{"compound": "Sr-Au compound SrAu5", "space_group": "P6/mmm", "system": "Cs_Sr center, 25% Cs", "method": "r2SCAN", "DOS near E_F (about ±0.4 eV) [states/eV per atom]": 0.334}